compound  system  functional  remark  lattice thermal conductivity at 300 K (1e17 defects/cm³) [W/(m K)]  lattice thermal conductivity at 300 K (1e18 defects/cm³) [W/(m K)]  lattice thermal conductivity at 300 K (1e19 defects/cm³) [W/(m K)]  lattice thermal conductivity at 300 K (1e20 defects/cm³) [W/(m K)]
4H-SiC  Sn incorporated on the C sublattice, 4H structure, h site of the C sublattice, defect charge +1, 1 unpaired e⁻, scattering by free carriers omitted, mean over directions  r2SCAN + T-matrix and Boltzmann transport  this method missed its lab check on dopants that give free carriers; the defect's scattering is probably a little low; leaves out scattering by the defect's spin or reorientation; rough, as its electronic state depends on the k-points  422  385  276  121